orthorhombic InLaSb2 (Cmcm, No. 63); r²SCAN; V/N 31.6 Å³/atom
hexagonal YbCa4 (P63/mmc, No. 194); r2SCAN+rVV10; magnetic moment per atom 0.07 Bohr magnetons per atom
calcite LuBO3 (R-3c); HSE; magnetic moment per atom 0.00 Bohr magnetons per atom
NH4F (P63mc); HSE; calculated smallest valence-to-conduction band separation at the same k-point 8.12 eV
rhombohedral SnCaRb2F6 (R-3, No. 148); TASK; calculated Eg^dir − Eg (TASK) 0.00 eV
monoclinic NaCaTi2SiO10P (C2, No. 5); r²SCAN; G-modulus 68 GPa; Young modulus 171 GPa
monoclinic Cd5B3O9I (Cm, No. 8); r²SCAN; V/N 13.7 Å³/atom
tetragonal TaZrCN (P4/mmm, No. 123); GGA-PBEsol; electrical resistivity of a square nanowire 8 nm wide at 300 K 21.4 micro-ohm cm
orthorhombic PbRhLi7Si (Amm2, No. 38); r²SCAN; magnetic moment per atom 0.00 Bohr magnetons per atom
Ac2PtO2 (I4/mmm); a calculation of effective masses (r2SCAN on HSE06's structure, without spin-orbit coupling); lowest hole effective mass in any crystal direction 0.64 m₀; vertical energy spacing from the valence band edge to the next band below 0.12 eV; minimum interband spacing to the next-higher band over near-edge electron states 1.84 eV; smallest energy separation to the next band among states near the valence band maximum 0.08 eV; larger of mean me* and mean mh* at the r²SCAN level 0.95 m₀
trigonal BiAg3I6 (P312, No. 149); HSE06 with spin-orbit coupling; single-axis share of the spin texture at the conduction band minimum in HSE06 43 %; HSE06 spin splitting at the conduction band minimum 10 meV; energy gap Eg from the HSE06 hybrid functional with spin–orbit interaction 1.87 eV; fraction of the valence-band-edge spin texture along a single axis (HSE06) 100 %; HSE06 spin splitting at the valence band maximum 4 meV; linear-in-k spin-splitting parameter of the conduction band edge from HSE06 0.20 eV Å
BaZn2Al2 (P4/nmm); r²SCAN; V/N 22.5 Å³/atom